We ran r2SCAN molecular dynamics on the recoil ejection of F from the surface of silicon (100)-(2×1) with coadsorbed OH and H (one of each per dimer, non-alternating along the row) after replacement of OH with fluorine to a coverage of 3.4 × 10¹⁴ atoms/cm² (1.18 nm² slab at 0 K, outermost F with 1 bond to substrate Si, launched at 6.816 eV along the outward normal, single run) and found that its E_kin,⊥ of the F atom at 6.76 fs is 5.23 eV, its E_kin,⊥ of the F atom at 14.86 fs is 3.35 eV, its E_kin,⊥ of the F atom at 23.86 fs is 2.12 eV, its E_kin,⊥ of the F atom at 35.86 fs is 1.35 eV, its E_kin,⊥ of the F atom at 50.86 fs is 0.93 eV and its E_kin,⊥ of the F atom at 67.36 fs is 0.73 eV.